DFT results

triclinic C4H5NO4Se (space group No. 2), [010] axis strained uniaxially by +2.4%; HSE06+D3(BJ) (remark: doubtful: a label or description may not fit the structure that was computed); strain energy 0.035 meV atom⁻¹; uniaxial stress (tension positive) 0.121 GPa
trigonal MgHg3Se3Te (space group No. 156); r²SCAN; bulk modulus 46 GPa
orthorhombic Eu2MgZnAl6 (space group No. 21); HISS; calculated bandgap 0.00 eV
tetragonal CsRb2ReO4 (space group No. 82); HSE06; unit-cell edge length a 6.534 Å; unit-cell parameter c 8.504 Å; density ρ 5.069 g/cm³; mean nearest-neighbour distance 2.227 Å
Hf2PtSe6 (space group R-3); evGW0@r2SCAN; calculated bandgap 1.73 eV
monoclinic Pt2Ni (space group No. 12); SevenNet-0 (machine-learned potential); E_f -0.06 eV per atom
triclinic BaSc2S4O12 (space group No. 2); r²SCAN; calculated direct band gap 4.126 eV
cubic In2Si (space group No. 225); WC (remark: without LO-TO splitting); highest-frequency Γ mode without LO–TO splitting 179 cm⁻¹
tetragonal NiPt3 (space group No. 129), cell parameters taken from IrPt3; PBEsol; magnetization M 0.29 μB/atom
Hf2CrMn3 (space group R-3m); PBEsol; magnetization M 0.31 μB/atom
tetragonal Cd5SeTe4 (space group No. 119); r²SCAN; E_f -0.59 eV per atom
Y6Ru4ZnCd (space group P4/mmm), -0.75% uniaxial strain along [001]; optPBE-vdW; DOS near E_F (about ±0.4 eV) 0.641 states/eV per atom
Cd3Hg2S3Te2 (space group I-4m2), +1.2% uniaxial strain along [001]; SOGGA11; mean atomic volume 32.3 Å^3/atom
rhombohedral Nb2Cr3Mo (space group No. 166); r2SCAN+rVV10; DOS near E_F (about ±0.2 eV) 1.052 states/eV per atom
tetragonal RbNaBa2P2 (space group No. 115); PBEsol (remark: without LO-TO splitting); highest-frequency Γ mode without LO–TO splitting 213 cm⁻¹
rhombohedral Cs2K2CdAsP (space group No. 160); r²SCAN; mean atomic volume 42.4 Å^3/atom
CsPtO6I (space group P312); MACE-MPA-0 (machine-learned potential); G_VRH 12.92 GPa; polycrystalline Young's modulus (Hill) 33.81 GPa; elastic tensor component C11 96.64 GPa; elastic tensor component C12 37.15 GPa; elastic tensor component C13 7.93 GPa; elastic tensor component C33 27.36 GPa
hexagonal PuF3 (space group No. 194), [11-20] axis strained uniaxially by +0.8%; PBEsol; mean ε_trans -0.261 %
trigonal Pb3SSe2 (space group No. 164), +1.5% (0001) biaxial strain; r²SCAN (remark: without LO-TO splitting); highest-frequency Γ mode without LO–TO splitting 197 cm⁻¹
CoPt3Ni3 (space group Imm2); EAM (force field) (remark: without LO-TO splitting); highest-frequency Γ mode without LO–TO splitting 268 cm⁻¹
rhombohedral Si7Ge2Sn5 (space group No. 160), at 3 GPa; evGW0@r2SCAN; calculated direct band gap 0.588 eV
low cristobalite (SiO2); DD-RSH-CAM; calculated bandgap 10.73 eV; vs observed: SiO2 (amorphous, fused silica): band gap = 9.0 eV (298 K)
tetragonal Pt2CoAl4 (space group No. 123); HSE06; minimum optical phonon frequency ω_min at the Γ point (imaginary modes negative) 106.7 cm⁻¹
monoclinic Ni3PdPt4Pb4 (space group No. 8); SOGGA; DOS near E_F (about ±0.4 eV) 0.802 states/eV per atom